{"compound": "FrRb3TeSe", "space_group": "I2_12_12_1, no. 24", "method": "r2SCAN+rVV10", "energy of mixing from FrRb3Te2 and FrRb3Se2 in the P-4m2 structure [meV/atom]": 5.215}